Calculations on sodium ferrite (P4_12_12) (transition: Néel) with r2SCAN+U fit to orders yield a mean-field T_N from exchange constants fitted to magnetic orderings of 1155 K, a Weiss constant from a fit to ordered spin states of -1219 K, a width of the magnon spectrum from mapping the energies of magnetic orders onto a spin model of 119 meV and a spin-wave velocity (total-energy mapping) of 35.6 km s⁻¹.
With r2SCAN meta-GGA, we obtain for Ti4Ga (I4/m) a ρ of 5.23 g/cm^3, a formation energy ΔEcp relative to the most competing phases of 35 meV/atom, a cohesive energy of 4.56 eV atom⁻¹ and an electronic density of states at the Fermi level N(EF) of 0.87 per eV per atom.